Computed values

r2SCAN ΔSCF on r2SCAN+rVV10 geometries gives a surface Hf atom (bonded to 6 O, and to O of the adsorbate; 3.1 Å below the adsorbate-free surface's top heavy atom) beside the adsorbed product of the step O-HfCl3* + H2O → O-HfCl2(OH)* + HCl (earlier: HfCl4 binds at O-H and loses Cl as HCl) on amorphous HfO2 with 6.7 OH per nm² (coverage 0.84 per nm²) (remark: its lab check passed, but had no case like this; one small patch, and a learned potential made the glass; the product may have lower forms; less sure for a transition metal in a compound) a core-level Hf 4f7/2 binding-energy shift (relative to the substrate's own line) of 0.61 eV, an initial-state part of the Hf 4f7/2 shift (relative to the substrate's own line) of 0.50 eV and a final-state (screening) part of the Hf 4f7/2 shift (relative to the substrate's own line) of 0.11 eV.